Calculated properties

DFT-PBE run on ZrNbVB6 (P6mm, No. 183) finished: magnetization M = 0.00 Bohr magnetons per atom
r2SCAN+U run on RbMgFeF6 (Imma) finished: magnetization M = 0.00 Bohr magnetons per atom